| Crystal | Symmetry | Theory | Result |
|---|---|---|---|
| Mg2PtSi | P63/mmc | DFT-r2SCAN | phonon resistivity ρ_ph perpendicular to c at room temperature 8.831 micro-ohm cm; c-axis ρ_e-ph at room temperature 72.32 micro-ohm cm; e-ph coupling constant 0.281; average distance an electron travels between collisions at room temperature 17.06 nm |
| KSnSe2S | P-1, triclinic | DFT-PBEsol | cell volume per atom 29.8 Å³/atom |